Computed values

formula; system; functional; remark; result
amorphous Si3N4 with 4.3 NH2 and 4.3 NH per nm²; reaction NH2* + Hthd → thd* + NH3 (Hthd = 2,2,6,6-tetramethyl-3,5-heptanedione (enol)), 2.33 nm² cell, gas at 10 Pa; transition-state theory on HSE06-D3(BJ)//r²SCAN+rVV10; "r2SCAN+rVV10 missed its lab check on sticking probabilities; a higher saddle may lie on the way; an upper limit; its edge-sharing tetrahedra may be unusually reactive; one patch of a glass that a learned potential made; the slab has a lower form"; "Arrhenius activation energy of the reaction from the adsorbed state (250 °C) 1.01 eV; log10 of the rate constant of the reaction from the adsorbed state in s⁻¹ (250 °C) 2.0; log10 of the reaction probability per collision (250 °C) -8.7"
a-SiO₂ (4.1 Si-CH₃/nm²); "reaction Hf(MeCp)2Me(OMe) → Hf(MeCp)2(OMe)* + Me* (opening one of the surface's Si-O bonds; Hf(MeCp)2Me(OMe) = methoxo(methyl)bis(methylcyclopentadienyl)hafnium), cell footprint 1.45 nm², gas pressure set to 10 Pa"; transition-state theory on HSE06-D3(BJ)//r²SCAN+rVV10; "r2SCAN+rVV10 missed its lab check on sticking probabilities; a lower path may exist; may include the release of crowding strain; one patch of a glass that a learned potential made; the slab may have a lower form"; "Arrhenius activation energy of the reaction from the adsorbed state (250 °C) 2.12 eV; log10 of the rate constant of the reaction from the adsorbed state in s⁻¹ (250 °C) -9.9; log10 of the reverse rate constant in s⁻¹ (250 °C) -10.6; log10 of the reaction probability per collision (250 °C) -21.0"
amorphous Al₂O₃ with 7.2 OH/nm²; "reaction [C4H9O3P]H* + Hf(NMe2)4 → [C4H9O3P]Hf(NMe2)3* + HNMe2 (Hf(NMe2)4 = tetrakis(dimethylamido)hafnium) at a full inhibitor layer of butylphosphonic acid (bound by BuPO3H2 + OH* → PC4H10O3* + H2O; 5.4 per nm²), cell footprint 1.11 nm², gas pressure set to 10 Pa"; transition-state theory on rev-vdW-DF2//r²SCAN+rVV10; "not checked against measurements; from a constrained structure, not a true saddle; one patch of a glass that a learned potential made; the reference layer relaxed to a lower form; the slab has a lower form; the top may be a constrained point on the way into the layer; with estimated vibrations"; "Arrhenius activation energy of the reaction from the adsorbed state (250 °C) 1.13 eV; log10 of the rate constant of the reaction from the adsorbed state in s⁻¹ (250 °C) -1.0; log10 of the reaction probability per collision (250 °C) -15.4"
chlorinated monoclinic HfO2(-111), with 2.3 terminal Cl and 6.9 bridging Cl per nm²; reaction Cl* + MoOCl4 → MoOCl5* (bound by one of its O in the place of that Cl), 1.31 nm² cell, gas at 10 Pa; transition-state theory on HSE06-D3(BJ)//r²SCAN+rVV10; "r2SCAN+rVV10 missed its lab check on sticking probabilities; includes the strain of a crowded layer"; "Arrhenius activation energy of the reaction from the adsorbed state (250 °C) 0.92 eV; log10 of the rate constant of the reaction from the adsorbed state in s⁻¹ (250 °C) 2.6; log10 of the reverse rate constant in s⁻¹ (250 °C) 9.7; log10 of the forward rate per site in s⁻¹, ignoring the reverse reaction (250 °C) -3.0"
bare Ru(0001); "reaction Hf(NMe2)4 → C8H23HfN4* + H* (by C-H scission; Hf(NMe2)4 = tetrakis(dimethylamido)hafnium) at a full inhibitor layer of chlorotrimethylsilane (bound by SiMe3Cl → SiC3H8Cl* + ½ H2; 1.9 per nm²), less one molecule per cell,, 1.57 nm² cell, gas at 10 Pa"; transition-state theory on r²SCAN+rVV10; "not checked against measurements; the inhibitors move aside, over an unknown barrier; the reference layer relaxed to a lower form; with estimated vibrations"; "Arrhenius activation energy of the reaction from the adsorbed state (250 °C) 0.29 eV; log10 of the prefactor of the reaction from the adsorbed state in s⁻¹ (250 °C) 13.1; log10 of the rate constant of the reaction from the adsorbed state in s⁻¹ (250 °C) 10.3; log10 of the reverse rate constant in s⁻¹ (250 °C) 5.4; log10 of the reaction probability per collision (250 °C) 0.0"
pristine TiN(100); "reaction MoCl5 → MoCl5* (between the inhibitors) at a full inhibitor layer of benzotriazole (bound by benzotriazole → C6H4N3* + ½ H2; 5.0 per nm²), less one molecule per cell,, cell footprint 1.78 nm², gas pressure set to 10 Pa"; transition-state theory on r²SCAN+rVV10; "not checked against measurements; from a constrained structure, not a true saddle; its electronic state is in doubt; the adsorbed precursor is ionized, so this holds only at about one per cell; the top may be a constrained point on the way into the layer; with estimated vibrations"; "Arrhenius activation energy of the reaction from the adsorbed state (400 °C) 1.37 eV; log10 of the prefactor of the reaction from the adsorbed state in s⁻¹ (400 °C) 12.2; log10 of the rate constant of the reaction from the adsorbed state in s⁻¹ (400 °C) 1.9; log10 of the forward rate per site in s⁻¹, ignoring the reverse reaction (400 °C) -3.2"
hydroxylated monoclinic ZrO₂(-111) with 4.5 bridging OH nm⁻²; "reaction O-H* + Ru(EtCp)2 → O-Ru(EtCp)* + EtCpH (Ru(EtCp)2 = bis(ethylcyclopentadienyl)ruthenium) at a full inhibitor layer of 3-hexyne (bound by hexyne + H* → C6H11*; 3.0 per nm²), less one molecule per cell,, cell footprint 1.33 nm², gas pressure set to 10 Pa"; transition-state theory on optB88-vdW//r²SCAN+rVV10; "not checked against measurements; the reference layer relaxed to a lower form; with estimated vibrations"; "Arrhenius activation energy of the reaction from the adsorbed state (250 °C) 1.80 eV; log10 of the rate constant of the reaction from the adsorbed state in s⁻¹ (250 °C) -4.8; log10 of the reverse rate constant in s⁻¹ (250 °C) 12.6; Arrhenius activation energy of desorption of the gaseous product (250 °C) 1.06 eV; log10 of the rate constant of desorption of the gaseous product in s⁻¹ (250 °C) 9.8; log10 of the reaction probability per collision (250 °C) -17.7"
bare (111) face of copper; "reaction IiPr → C9H15N2* + H* (by C-H scission; IiPr = 1,3-diisopropylimidazol-2-ylidene), cell footprint 1.48 nm², gas pressure set to 10 Pa"; transition-state theory on optB88-vdW//r²SCAN+rVV10; r2SCAN+rVV10 missed its lab check on sticking probabilities; "Arrhenius activation energy of the reaction from the adsorbed state (250 °C) 1.41 eV; log10 of the rate constant of the reaction from the adsorbed state in s⁻¹ (250 °C) -1.0; log10 of the reverse rate constant in s⁻¹ (250 °C) 6.3; log10 of the reaction probability per collision (250 °C) -0.1"
bare (110) face of tungsten; "reaction HfCp(NMe2)3 → C11H22HfN3* + H* (by C-H scission; HfCp(NMe2)3 = (cyclopentadienyl)tris(dimethylamido)hafnium) at a full inhibitor layer of iodoethane (bound by EtI → C2H4* + I* + ½ H2; 2.7 per nm²), cell footprint 1.48 nm², gas pressure set to 10 Pa"; transition-state theory on rev-vdW-DF2//r²SCAN+rVV10; "not checked against measurements; an unconfirmed saddle; the inhibitors move aside, over an unknown barrier; with estimated vibrations"; "Arrhenius activation energy of the reaction from the adsorbed state (250 °C) 0.64 eV; log10 of the rate constant of the reaction from the adsorbed state in s⁻¹ (250 °C) 2.0; log10 of the reaction probability per collision (250 °C) -11.9"
bare (110) face of molybdenum; "reaction HfCl4 → HfCl3* + Cl* at a full inhibitor layer of aniline (bound by aniline → C6H6N* + ½ H2; 2.6 per nm²), less one molecule per cell,, cell footprint 1.54 nm², gas pressure set to 10 Pa"; transition-state theory on optB88-vdW//r²SCAN+rVV10; "not checked against measurements; with estimated vibrations"; "Arrhenius activation energy of the reaction from the adsorbed state (250 °C) 0.30 eV; log10 of the rate constant of the reaction from the adsorbed state in s⁻¹ (250 °C) 10.2; log10 of the reverse rate constant in s⁻¹ (250 °C) 11.2; log10 of the forward rate per site in s⁻¹, ignoring the reverse reaction (250 °C) 4.1"